First-principles data

According to transition-state theory on ωB97M-V//r2SCAN+rVV10, HfCl4 adsorbed on a full inhibitor layer of CF3COOH (bound by CF3COOH + OH* → C2O2F3* + H2O; 3.4 per nm²) on amorphous SiO₂ with 4.1 OH/nm² (lateral cell area: 1.45 nm²) (remark: not checked against measurements; one patch of a glass that a learned potential made; the slab has a lower form; with estimated vibrations) has an Arrhenius parameter Ea of molecular desorption at 250 °C of 0.76 eV, a common logarithm of k_des in s⁻¹ for the molecularly adsorbed species leaving intact at 150 °C of 8.8, a common logarithm of k_des in s⁻¹ for the molecularly adsorbed species leaving intact at 250 °C of 10.6 and a common logarithm of k_des in s⁻¹ for the molecularly adsorbed species leaving intact at 350 °C of 11.7.
According to LAK on r2SCAN geometries, a Zn atom (bonded to 4 O; 3.59 Å from the defect) at interstitial H (charge -1; as a hydroxyl; nearest metals Ga at 2.5 Å, In at 2.6 Å, In at 2.8 Å, In at 2.8 Å and In at 3.1 Å) in low-density amorphous InGaZnO₄ (5.24 g/cm³) (remark: such values missed their lab check; a learned potential made the glass; metals trap two of the electrons, and in HSE06 such forms are almost never as stable as charge +1) has a ⁶⁷Zn C_Q of -22.8 MHz.